First-principles data

We ran WC on C2GeTi3 (space group P63/mmc) (remark: doubtful: it includes the strain energy of another functional's geometry) and found that its heat of formation is -1.0 eV per atom.

We ran DFT-PBE on SSeZn2 (space group P3m1) and found that its cell parameter a is 3.948 Å, its length of lattice vector c is 6.484 Å, its mass density is 4.587 g/cm^3, its average nearest-neighbor distance is 2.392 Å, its minimum distance from Zn to its nearest neighbors is 2.360 Å and its first-shell Zn bond distance (max.) is 2.488 Å.

We ran AM05 on cubic Laves phase yttrium dialuminide (on the lattice of LuAl2) and found that its calculated energy band gap is 0.0 eV. When unstrained YAl2 (Fd-3m) is measured, the band gap is 0 eV (a metal, no gap).

We ran DFT-PBEsol on AsIn3Sb2 (space group I-4m2) (+1.5% biaxial strain in the (001) plane) and found that its E_strain is 2.583 meV atom⁻¹ and its mean in-plane normal stress in the tension-positive convention is 0.855 GPa.

When As2S4Sn (space group Pnma) is calculated with hybrid DFT (HSE06), the calculated direct band gap is 1.324 eV.

We ran rSCAN on WC-type MoN (space group P-6m2) and found that its D(E) averaged from about 0.2 eV below to about 0.2 eV above EF is 0.521 states/eV per atom and its mean Fermi velocity ⟨vF⟩ is 6.573 10⁵ m/s.

When LaPdInGa (space group Cmmm) is calculated with DFT-PBEsol, the mean atomic volume is 23 A^3/atom.

When HgS2Zn (space group P2) (+2.4% uniaxial strain along [001], other dimensions held) is calculated with DFT-PBE, the calculated energy band gap is 0.5 eV.

When Pb3Sn2HgS6 (space group P4mm) (at 0.5 GPa) is calculated with DFT (LDA), the mean atomic volume is 23 A^3/atom.

We ran PET-OMAD-S (machine-learned potential) on CuInO2 (space group P3m1) (+2% uniaxial strain along [0001]) and found that its E_strain is 1.402 meV atom⁻¹ and its longitudinal stress in uniaxial tension (+) or compression (−) is 1.628 GPa.

We ran DFT-PBE on BaCaMgO8Si2Sr (space group P3m1) (+3% uniaxial strain along [0001]) and found that its effective mass of electrons is 0.41 mₑ.

We ran DFT-PBEsol on fluorite-type tin dioxide and found that its D(E) averaged from about 0.2 eV below to about 0.2 eV above EF is 0.018 states/eV per atom.

When MgSc2S4 (space group Fd-3m) (started as I41/amd) is calculated with DFT-PBEsol (remark: without LO-TO splitting), the highest-frequency Γ mode without LO–TO splitting is 364 1/cm.

When LaAgAl3 (space group I4mm) is calculated with rev-vdW-DF2, the mean atomic volume is 21 A^3/atom.

When SnSi3Ge4 (space group P-43m) is calculated with DFT-PBEsol, the mean atomic volume is 23 A^3/atom.

We ran MACE-MPA-0 (machine-learned potential) on GeRu4Si3 (space group R3) and found that its incompressibility is 171 GPa.

We ran PET-OMAD-S (machine-learned potential) on high quartz (silica) (+2.25% shear strain between [1-100] and [11-20]) and found that its E_strain is 1.132 meV atom⁻¹ and its shearing stress (τ) is 1.168 GPa.

When Ga2Ge2Te5 (space group P-3m1) is calculated with LDA (VWN), the D(E) averaged from about 0.2 eV below to about 0.2 eV above EF is 0.385 states/eV per atom.

We ran MACE-MPA-0 (machine-learned potential) on CuFeMn4S8 (space group F-43m) and found that its polycrystalline longitudinal sound velocity is 5.249 km/s, its transverse elastic wave velocity in the polycrystal is 3.043 km/s and its ΘD (elastic) is 397.4 K.

When K2LiSb (space group Cmcm) is calculated with PBE+U, the transverse elastic wave velocity in the polycrystal is 1.862 km/s and the ΘD (elastic) is 186.1 K.

When GeO6Si2 (space group C222) (+2% uniaxial strain along [001]) is calculated with DFT (LDA), the calculated energy band gap is 4.5 eV.

We ran HSE06@PBE on Al6AsP5 (space group Pmm2) (on the lattice of Ga6P5As) and found that its calculated direct band gap is 2.142 eV.

When BaCaO6Sn2 (space group Imm2) is calculated with MACE-MPA-0 (machine-learned potential), the lowest zone-centre optic mode frequency (negative when imaginary) is -87.01 1/cm.

We ran PET-MAD-S 1.6 (machine-learned potential) on Ge5HfN8 (space group Pm) and found that its lowest zone-centre optic mode frequency (negative when imaginary) is 58.87 1/cm.